Calculated properties

r²SCAN+rVV10 with HSE06 band edges predicts that P-62m Pd2Si(10-10) on F-43m AlAs(110) (remark: this method failed a lab check: a barrier's change between two metals on one substrate) has a Schottky barrier to the conduction band of 1.02 eV and a Schottky barrier to the valence band of 0.958 eV.